According to r2SCAN, BiHfTaO6 [P-31c] has an electric field gradient (EFG) V_zz at oxygen nuclei of 3.45 ×10²¹ V/m², an O-site field-gradient asymmetry parameter of 0.25, a magnitude of e²qQ/h at the O site of 2.13 MHz and a frequency of the uppermost O NQR line of 0.632 MHz.

According to r2SCAN, Ca2GeN2 [P42/mbc] has an electric field gradient (EFG) V_zz at germanium nuclei of 18.3 ×10²¹ V/m², a Ge-site field-gradient asymmetry parameter of 0.31, a magnitude of e²qQ/h at the Ge site of 86.8 MHz and a frequency of the uppermost Ge NQR line of 14.4 MHz.

According to r2SCAN, ZnCrPa2O8 [C2/m] has an electric field gradient (EFG) V_zz at zinc nuclei of -14.2 ×10²¹ V/m², a Zn-site field-gradient asymmetry parameter of 0.47, a magnitude of e²qQ/h at the Zn site of 41.8 MHz, a frequency of the uppermost Zn NQR line of 12.0 MHz, an electric field gradient (EFG) V_zz at chromium nuclei of 9.36 ×10²¹ V/m² and a Cr-site field-gradient asymmetry parameter of 0.54.

At the r2SCAN level, CaCu4Zn4 [I4/m] shows an electric field gradient (EFG) V_zz at calcium nuclei of 2.30 ×10²¹ V/m², a Ca-site field-gradient asymmetry parameter of 0.00, a magnitude of e²qQ/h at the Ca site of 2.27 MHz, a frequency of the uppermost Ca NQR line of 0.487 MHz, an electric field gradient (EFG) V_zz at copper nuclei of 2.50 ×10²¹ V/m² and a Cu-site field-gradient asymmetry parameter of 0.43.

According to r2SCAN, W3CrP8 [Cm] has an electric field gradient (EFG) V_zz at chromium nuclei of -1.70 ×10²¹ V/m², a Cr-site field-gradient asymmetry parameter of 0.85, a magnitude of e²qQ/h at the Cr site of 6.17 MHz and a frequency of the uppermost Cr NQR line of 3.44 MHz.

According to r2SCAN, PbVO2(PO4) [P21/c] has an electric field gradient (EFG) V_zz at lead nuclei of -11.2 ×10²¹ V/m², a Pb-site field-gradient asymmetry parameter of 0.60, an electric field gradient (EFG) V_zz at vanadium nuclei of -7.44 ×10²¹ V/m², a V-site field-gradient asymmetry parameter of 0.61, a magnitude of e²qQ/h at the V site of 9.36 MHz and a frequency of the uppermost V NQR line of 1.93 MHz.

According to r2SCAN, TbNiAl2 [Cmcm] has an electric field gradient (EFG) V_zz at nickel nuclei of 2.99 ×10²¹ V/m², a Ni-site field-gradient asymmetry parameter of 0.18, a magnitude of e²qQ/h at the Ni site of 11.7 MHz, a frequency of the uppermost Ni NQR line of 5.89 MHz, an electric field gradient (EFG) V_zz at aluminum nuclei of 2.21 ×10²¹ V/m² and an Al-site field-gradient asymmetry parameter of 0.16.

According to r2SCAN, Pt5Cu2In [Pbam] has an electric field gradient (EFG) V_zz at copper nuclei of -1.44 ×10²¹ V/m², a Cu-site field-gradient asymmetry parameter of 0.68, a magnitude of e²qQ/h at the Cu site of 7.67 MHz, a frequency of the uppermost Cu NQR line of 4.13 MHz, an electric field gradient (EFG) V_zz at indium nuclei of -8.32 ×10²¹ V/m² and an In-site field-gradient asymmetry parameter of 0.19.

According to r2SCAN, Ni5Pt2GaSi2 [P4/mbm] has an electric field gradient (EFG) V_zz at gallium nuclei of -9.12 ×10²¹ V/m², a Ga-site field-gradient asymmetry parameter of 0.00, a magnitude of e²qQ/h at the Ga site of 37.7 MHz, a frequency of the uppermost Ga NQR line of 18.9 MHz, an electric field gradient (EFG) V_zz at silicon nuclei of -1.67 ×10²¹ V/m² and a Si-site field-gradient asymmetry parameter of 1.

At the r²SCAN+U level, MgMnGaO4 [P4122] shows an electric field gradient (EFG) V_zz at magnesium nuclei of 1.80 ×10²¹ V/m², a Mg-site field-gradient asymmetry parameter of 0.15, a magnitude of e²qQ/h at the Mg site of 8.68 MHz, a frequency of the uppermost Mg NQR line of 2.59 MHz, an electric field gradient (EFG) V_zz at manganese nuclei of -4.47 ×10²¹ V/m² and a Mn-site field-gradient asymmetry parameter of 0.30.

According to r2SCAN, BaSr2Mg2 [P4/mbm] has an electric field gradient (EFG) V_zz at barium nuclei of 1.32 ×10²¹ V/m², a Ba-site field-gradient asymmetry parameter of 0.00, a magnitude of e²qQ/h at the Ba site of 7.50 MHz, a frequency of the uppermost Ba NQR line of 3.75 MHz, an electric field gradient (EFG) V_zz at strontium nuclei of 2.58 ×10²¹ V/m² and a Sr-site field-gradient asymmetry parameter of 0.78.

According to r2SCAN, La2GaSn2 [C2/m] has an electric field gradient (EFG) V_zz at gallium nuclei of -2.27 ×10²¹ V/m², a Ga-site field-gradient asymmetry parameter of 0.18, a magnitude of e²qQ/h at the Ga site of 9.37 MHz and a frequency of the uppermost Ga NQR line of 4.71 MHz.

At the r²SCAN+rVV10 level, SbSCl9 [R-3m] shows an electric field gradient (EFG) V_zz at sulfur nuclei of -15.9 ×10²¹ V/m², a S-site field-gradient asymmetry parameter of 0.00, a magnitude of e²qQ/h at the S site of 26.6 MHz and a frequency of the uppermost S NQR line of 13.3 MHz.

According to r2SCAN, Ca2NiRhGe2 [P-4m2] has an electric field gradient (EFG) V_zz at calcium nuclei of 0.24 ×10²¹ V/m², a Ca-site field-gradient asymmetry parameter of 0.03, a magnitude of e²qQ/h at the Ca site of 0.239 MHz, a frequency of the uppermost Ca NQR line of 0.051 MHz, an electric field gradient (EFG) V_zz at nickel nuclei of -2.96 ×10²¹ V/m² and a Ni-site field-gradient asymmetry parameter of 0.00.

At the r2SCAN level, Cs3Au3Tl [C2/m] shows an electric field gradient (EFG) V_zz at thallium nuclei of 17.5 ×10²¹ V/m² and a Tl-site field-gradient asymmetry parameter of 0.26.

At the r2SCAN level, Pb2ZnTeO6 [C2/m] shows an electric field gradient (EFG) V_zz at tellurium nuclei of -0.90 ×10²¹ V/m² and a Te-site field-gradient asymmetry parameter of 0.51.